DFT results

At the DFT-r2SCAN level, tetragonal In4BiSb3 [I4mm] (at 2 GPa) (remark: without LO-TO splitting) shows a highest zone-center phonon of 158 cm-1.
According to DFT-HSE06, tetragonal MgAl2GeN4 [I-42m] has a calculated band gap of 4.73 eV.
In the lab, unstrained SiC (15R, R3m) shows a highest zone-centre phonon of 965 cm⁻¹ (Raman). At the Tersoff (force field) level, 15R-silicon carbide [R3m] (-0.8% biaxial strain in the (11-20) plane) (remark: without LO-TO splitting) shows a highest zone-center phonon of 1012 cm-1.
According to DFT-PBEsol, monoclinic Cd2Zn4SOTe4 [C2] has a formation energy of -0.49 eV/atom.
At the DFT-PBEsol level, tetragonal W5Al [P4/mmm] shows a density of states within about 0.2 eV of the Fermi level of 0.941 states/eV per atom, a shear modulus (Hill average) of 91.77 GPa, a Young's modulus (Hill average) of 246.8 GPa, an elastic constant C11 of 404.5 GPa, an elastic constant C12 of 183.3 GPa and an elastic constant C13 of 224.7 GPa.
At the LDA (VWN) level, cubic Zr3VRu4 [Im-3m] shows a magnetic moment of 0.07 μB/atom.
At the DFT-HSE06 level, rhombohedral Ba3Cd3SbAs2H3 [R3] (on the lattice of Ba3Mg3SbAs2H3) shows a calculated smallest direct gap of 1.849 eV.
At the RPA@r²SCAN level, Y2CF2 [P-3m1] shows a formation energy of -2.66 eV/atom.
At the DFT-r2SCAN level, triclinic MgBeGe2AsP3 [P1] shows a formation energy of -0.31 eV/atom.
At the DFT-r2SCAN level, hexagonal TiNiIn [P6_3/mmc] (on the lattice of TiPtIn) shows a magnetic moment of 0.29 μB/atom.
According to DFT-r2SCAN, cubic Li2PdIn [F-43m] has a resistivity at 300 K of 8.5 μΩ cm.
At the PBEsol+SOC level, SrMnGe [P4/nmm] shows a magnetic moment of 0.73 μB/atom.